Calculated properties

YInSe2 (space group R-3m, #166) by DFT-r2SCAN → volume per atom 28.6 Å³/atom
tetragonal Na3SbS4 (space group P-421c, #114) by r²SCAN+rVV10 → theoretical density 2.92 g/cm3, signed distance to the hull of all other phases (positive above) -20 meV atom⁻¹, cohesion energy 3.26 eV per atom
Hf4AlC2 (space group Cmcm, #63), single fluorine impurity atom by DFT-r2SCAN → ΔH_sol(F on C site) -3.76 eV, enthalpy of solution of F substituting for C at the solubility limit 1.28 eV, misfit volume of substitutional fluorine on the carbon sublattice 1.5 Å^3
Li4OI2 (space group I4/mmm) by r²SCAN+D4 → net spin moment 0.00 μ_B/atom
Ba2HoCl7 (space group P21/c) by DFT-r2SCAN → volume per atom 28.1 Å³/atom
Sm2C2Te (space group C2/c) by DFT-r2SCAN → formation enthalpy -0.93 eV per atom
Ni2MnGa (space group P4/mmm, #123), (111) surface, slab: large by DFT-r2SCAN → energy of carbon adsorption with the regularized-restored SCAN (r²SCAN) functional 2.51 eV, CO adsorption energy (r2SCAN) -1.60 eV, ΔE(C*) − ΔE(CO*) computed with r2SCAN 4.11 eV
Ba4In2Te2S5 (space group P4/mbm, #127) by r²SCAN+rVV10 → net spin moment 0.00 μ_B/atom
LaFeAl4 (space group Pmma, #51) by DFT-r2SCAN → net spin moment 0.00 μ_B/atom
Dy2NiIr (space group P21/m, #11) by r²SCAN, from the Fermi surface → direction-averaged plasma frequency 3.66 eV
Sc16GaGe7Se32 (space group P-43m, #215) by DFT-PBEsol → formation enthalpy -1.24 eV per atom
Zr5RuSb2 (space group I4/mcm), (310) surface by DFT-PBEsol → surface energy σ 1.48 J/m²